Computed values

When a Ga atom (with a share of the trapped electrons; neighbours O at 1.86, 1.90, 1.91 and 2.10 Å; nearest metal In at 2.74 Å; 1.76 Å from the defect) at an O vacancy (charge 0; the missing O was bonded to 1 In and 2 Ga; nearest metals Ga at 1.8 Å, In at 1.8 Å, Ga at 2.8 Å, Ga at 3.3 Å and Zn at 3.3 Å) in a-InGaZnO (In:Ga:Zn = 1:3:2) is calculated with r2SCAN (remark: such values missed their lab check; a learned potential made the glass), the nuclear quadrupole coupling constant C_Q of ⁷¹Ga is 22.4 MHz and the quadrupolar asymmetry parameter ηQ is 0.79.
We ran r2SCAN + transition-state theory with a kT/h prefactor on an O vacancy near the interface of HfO2 on Ge(001) (2.4 Å into the amorphous HfO2 from interface 1, the upper (001) face of Ge against HfO2, total charge +1, reaction: H in the O vacancy → the vacancy + H on a nearby anion) (remark: one path at one site in one model; more than one step, with one saddle converged; not checked against measurements) and found that its log10 kf (kf in s⁻¹, ZPE-corrected) at 125 °C is -13.0, its log10 kf (kf in s⁻¹, ZPE-corrected) at 400 °C is -2.2, its log10 k_−1 (k_−1 in s⁻¹, reverse step, ZPE-corrected) at 125 °C is -18.5 and its log10 k_−1 (k_−1 in s⁻¹, reverse step, ZPE-corrected) at 400 °C is -5.4.
When a Cl atom (in Cl3Si; bonded to Si; one of 2 alike) of reacted SiCl4 (split into Cl3Si (on Hf and O) and Cl (on Hf)) on monoclinic HfO2(001) after fluorination, with 7.6 F atoms/nm² in bridge sites (0.95 nm⁻² coverage) is calculated with HSE06 ΔSCF on r2SCAN+rVV10 geometries (remark: not checked against measurements; one of several forms of this termination; the surface is metastable, as it has a lower form; other products may be lower), the Cl 2p3/2 binding energy shift relative to Cl bonded to Si in gas-phase SiCl4 is -1.06 eV.
When the band of the bend of CH bonded to two C and Ru (mixed with the bend of CH bonded to two C; skeletal bend at CH bonded to two C and Ru; the 5th highest in wavenumber of 6 such; 2 modes per cell) at the reacting site before the step C5H5* + H* → CpH (earlier: CpH dissociates at a bond to H) on adsorbate-free Ru(0001) (cell area 1.0 nm²) is calculated with r2SCAN+rVV10 (remark: such values missed their lab check in r2SCAN+rVV10), the intensity-weighted mean harmonic frequency is 783 cm^-1.
When Ir(hfac)(CO)2 adsorbed on Ir(111) precovered with 5.0 O per nm² (1.61 nm² cell, hfac: hexafluoroacetylacetonate) is calculated with rev-vdW-DF2, the net adsorbate charge (Bader partitioning of the electron density) is -0.17 e, the change in work function due to adsorption is -0.26 eV and the harmonic ν_max of the adsorbate is 3144 cm^-1.
We ran r2SCAN on a Be-for-Ga substitution (Be_Ga) in wurtzite gallium nitride (charge -1, C3v symmetry, atom: the defect's Be, with 4 N as neighbours) and found that its highest single-atom vibrational wavenumber with all other atoms frozen is 542 cm^-1, its Einstein-oscillator wavenumber ν̃_E for one atom vibrating along its second-stiffest axis in an otherwise rigid lattice is 538 cm^-1 and its single-atom vibrational frequency in the softest direction with all other atoms frozen is 532 cm^-1.
We ran r2SCAN on interstitial B in BN (F-43m) (net spin 0 μB at charge +3 and 1 μB at charge +2) (remark: one charge is never the lowest (negative U); one vibration describes it poorly; from an extrapolated curve; such values missed their lab check) and found that its Huang–Rhys factor S for relaxation in charge state +2 from the geometry of charge state +3 is 32.
We ran rev-vdW-DF2 on CH3C(C)NCCHN* → CH3C(C)NC* + HCN* on I-precovered (2.2 nm⁻²) Al/Co-terminated CoAl(110) (surface cell area 0.91 nm²) (remark: the barrier may be too high, as the path starts above the reactants' lowest state; the program warned about an electronic state) and found that its length of the breaking C-C bond at the TS is 1.92 angstrom, its rigid-slab imaginary frequency at the first-order saddle point, given as a positive number is 515 cm^-1, its Bader charge on the adsorbate in the transition state (net) is -2.48 e and its zero-point energy correction to the forward activation energy is -0.13 eV.
When Si-terminated IrSi(011) with subsurface interstitial F (axes b < a < c, 1.3 F atoms/nm², most stable site up to 2.15 Å deep) is calculated with rev-vdW-DF2 (remark: a host atom moved far off its site), the F vibrational frequency (lowest of three modes, frozen lattice) is 156 cm^-1, the F vib. freq. (fixed host, 2nd highest of 3 modes) is 233 cm^-1 and the F local vibrational mode (LVM) frequency, highest of three, host frozen is 475 cm^-1.
We ran PBEsol ΔSCF on r2SCAN+rVV10 geometries on a C atom (in C5HF6O2; bonded to 3 F and C; C-F 1.33 to 1.38 Å, C-C 1.53 Å) of reacted hexafluoroacetylacetone (enol) (split into C5HF6O2 (on Y) and H (on O)) on fluorinated bixbyite Y2O3(111), with 3.1 bridging F per nm² (coverage 0.52 per nm²) (remark: not checked against measurements; other products may be lower; less sure, as electrons probably drifted into a level that the hole pulls down) and found that its ΔBE(C 1s) vs. Hhfac(g) (C bonded to 3 F and C, heavy neighbors at 1.32, 1.34, 1.35, 1.54 Å) is -1.10 eV.
When an O atom (neighbours Zn at 2.06 Å (which has 6 O), In at 2.10 Å (5 O), Zn at 2.11 Å (5 O), In at 2.37 Å (6 O)) in a-InGaZnO (In:Ga:Zn = 2:1:3) (non-defective cell, melt-quench realization 2, spectrum broadened by 1 eV, photon energies calibrated using the experimental ZnO peak) is calculated with LAK with a full core hole on r2SCAN geometries (remark: not checked against measurements; a learned potential made the glass), the O K-edge absorption cross section at the 1st of 2 peaks is 0.89 Mb and the peak absorption cross section at the oxygen K edge (2nd peak out of 2) is 0.63 Mb.
We ran HSE06 on r2SCAN geometries on 3C-SiC (F-43m) with Se on 3.12% of the C sites (1.5×10²¹ cm⁻³) (periodic array of neutral dopants, at the undoped r2SCAN lattice, no spin-orbit coupling) (remark: this method missed its lab check) and found that its calculated electron-induced band gap change in the pristine host (jellium model, equal carrier density) is -0.103 eV, its electron optical effective mass (undoped host, same electron concentration, jellium background) is 0.393 m_0 and its unscreened plasma energy ħω_p of the undoped host at the same electron density in jellium is 3.25 eV.
When H at an interstitial site (H_i) in rhombohedral lanthanum aluminate (total magnetization (μB): 1 for q = 0, 0 for q = -1) is calculated with HSE06 (remark: one charge is never the lowest (negative U); such energies were too low in their lab check), the vertical PL energy, conduction band electron captured by the defect at q = 0 is 0.17 eV, the optical ionization energy (vertical) for electron detrapping from charge -1 is 3.59 eV, the photon energy of vertical emission on hole capture at charge -1, if radiative is 1.88 eV and the Franck-Condon photoionization energy for hole release from charge 0 is 5.29 eV.
We ran RPBE on the Sb monomer at an A step (square microfacet) on Pt(111) (remark: not checked against measurements) and found that its E_ads at the step foot (vs. free atom, negative = bound) is -4.667 eV.
When polar orthorhombic (Pca21) HfO2 with Ba on 6.25% of the cation sites and Ta on 12.5% of the cation sites (stress-free, one quasi-random Hf26Ta4Ba2O64 cell, uniform polarization reversal with oxygen crossing the cation planes, through Pbcm) is calculated with HSE06 on r2SCAN+rVV10 geometries, the calculated band gap Eg (at the transition state) is 4.72 eV.
When a Te-for-C substitution (Te_C) in monoclinic boron carbide (Cm, monoclinic) (Wyckoff 2a site, 6-fold coordinated by B, mean neighbour distance 1.74 Å) is calculated with r2SCAN, the nearest-neighbor Te-B distance (charge state +2) is 1.95 angstrom, the Te off-site displacement, q = +2 is 0.27 angstrom, the nearest-neighbor Te-B distance (charge state 0) is 1.99 angstrom, the Te off-site displacement, q = 0 is 0.37 angstrom, the nearest-neighbor Te-B distance (charge state -2) is 2.07 angstrom and the Te off-site displacement, q = -2 is 0.98 angstrom.